First-principles data

compound; space group; functional; remark; result
intermetallic Pt4Pd3In; I4/mmm; BEEF-vdW; -; volume 16 Å³ per atom
intermetallic FeMn4; I4/m; HISS; "not the ground state; doubtful"; calculated band gap 0.0 eV
CsBaIrH6 (cesium barium iridium hydride); F-43m; HSE06; doubtful: it includes the strain energy of another functional's geometry; energy of formation -0.6 eV per atom
CuGa5O8; F-43m; r²SCAN; -; "density of states within about 0.4 eV of the Fermi level 0.432 states/eV per atom; spin polarisation near the Fermi level -20.34 %; largest spin moment on one atom 0.102 μB"